[DFT-HSE06] YCa3F9 in Pm-3m, No. 221: calculated band gap = 7.34 eV
[DFT-HSE06] Zn7Al22O40 in C2: calculated band gap = 5.78 eV